Calculated properties

CdLaSbO in P4/nmm, #129 / r2SCAN meta-GGA / vibrational contribution to the free energy at 50 K 28 meV per atom / vibrational contribution to the free energy at 100 K 23 meV per atom / vibrational contribution to the free energy at 200 K -1 meV per atom / vibrational contribution to the free energy at 298 K -35 meV per atom / vibrational contribution to the free energy at 600 K -182 meV per atom / vibrational contribution to the free energy at 1000 K -437 meV per atom
cadmium indium selenide (CdIn$_2$Se$_4$) in I$\bar{4}$2m, #121 / r2SCAN+rVV10 / atomic volume 28.4 A^3/atom